DFT results

| compound | symmetry | functional | remark | result |
|---|---|---|---|---|
| Sn2Mg3Te5 | C2/m, monoclinic | r2SCAN+SOC | - | hole mass (harmonic mean over directions) 0.161 m_e |
| AgH2N | P-421m, tetragonal | r2SCAN+D3(BJ) | doubtful | hole mass (harmonic mean over directions) 2.040 m_e |
| Te4AsP3Se2 | Cm, monoclinic | r2SCAN+D3(BJ) | - | hole mass (harmonic mean over directions) 0.224 m_e; highest zone-centre vibration of the computed cell 309.7 cm⁻¹ |
| ordered PbS0.4Se0.6 | I4/mmm, tetragonal | GGA-PBEsol | doubtful: the gap is so narrow that the bands may be inverted | hole mass (harmonic mean over directions) 0.105 m_e |
| CaLi2OS | P4/mmm, tetragonal | LDA (VWN) | - | hole mass (harmonic mean over directions) 0.722 m_e |
| CaZnP | C2/m | GGA-PBEsol | doubtful: two programs disagree under PBEsol | hole mass (harmonic mean over directions) 1.084 m_e |
| Al2SrC2 | P-3m1, trigonal | LMBJ | - | hole mass (harmonic mean over directions) 0.495 m_e |
| VLuBa2O6 | Fm-3m, cubic | mBJ | - | hole mass (harmonic mean over directions) 1.931 m_e |
| CuSCO3F3 | R-3, rhombohedral | rVV10 | - | hole mass (harmonic mean over directions) 4.909 m_e; highest zone-centre vibration of the computed cell 1102 cm⁻¹ |
| PdSrCl6 | R-3, rhombohedral | r²SCAN | doubtful | hole mass (harmonic mean over directions) 2.687 m_e |
| Ca2Mg2AsS2Cl | Imm2 | GGA-PBEsol | - | hole mass (harmonic mean over directions) 0.529 m_e |
| K2Cu2SSe | Amm2 | r²SCAN | doubtful | hole mass (harmonic mean over directions) 0.576 m_e |
| Al6P5As | P-4m2, tetragonal | SCAN+rVV10 | - | hole mass (harmonic mean over directions) 0.384 m_e |
| CaSiTeO6 | P-6c2, hexagonal | GGA-PBEsol | doubtful | hole mass (harmonic mean over directions) 2.735 m_e |
| AgCuGeS2Te | Cm, monoclinic | N12 | - | hole mass (harmonic mean over directions) 0.240 m_e |
| GaInTe5 | Cmc21, orthorhombic | rVV10 | doubtful | hole mass (harmonic mean over directions) 0.353 m_e |